Simulation summary

[PET-OMAD-S (machine-learned potential)] Al2GaP2As (P3m1), -3% biaxial strain in the (10-10) plane: total energy per atom referenced to zero strain = 18.15 meV/atom, mean in-plane stress (negative in compression) = -4.676 GPa
[HSE06@PBE] ordered In0.75Al0.25N (Pc), +2% biaxial strain in the (001) plane: calculated E_g (direct) = 1.157 eV
[LAK] Ag3Pt (P2/m): density of states within about 0.2 eV of the Fermi energy = 0.304 states/eV per atom, mean carrier speed at the Fermi energy = 9.300 10⁵ m/s
[DFT-PBE] Sr2AgO4 (I4/mmm), +0.5% uniaxial strain along [100]: total energy per atom referenced to zero strain = 0.163 meV/atom, stress along the uniaxial loading direction (positive for tension) = 0.883 GPa
[DFT-PBEsol] half-Heusler PdSbY: mean atomic volume = 23.0 Å3/atom
[PET-OMat-S+D3(BJ) (machine-learned potential)] HfS5SeZr2 (P3m1), +4.5% shear strain between [1-100] and [11-20]: total energy per atom referenced to zero strain = 7.051 meV/atom, shear component of the stress tensor = 2.306 GPa
[DFT-PBE] HfO4Sn (Pnc2) (remark: doubtful: it includes the strain energy of another functional's geometry): E_form = -2.61 eV/atom
[DFT (r2SCAN)] HfO6SnSr2 (P4/mcc): calculated energy band gap = 4.34 eV